First-principles data

PBEsol predicts that SrBiVO5 [P-1] has a bulk elastic modulus of 39 GPa.
r2SCAN gives CoFeNi3 [Cmcm, #63] a mass per unit volume of 8.93 g/cm^3, an energy above the lowest-energy combination of other phases of 25 meV atom⁻¹, a crystal binding energy relative to isolated atoms of 4.75 eV per atom and an electronic density of states at the Fermi level N(EF) of 0.60 per eV per atom.
the study of a defect (r2SCAN+rVV10, against HSE06's band edges) predicts that a H(i) center in Mg3SeTe2 [Cc, #9] has a defect formation energy E_f (EF at midgap, most favorable chemical potentials) of 1.81 eV.
r2SCAN predicts that the (112) surface of Au2Pd8Tl [C2/m, #12] has a surface energy of 1.29 J/m².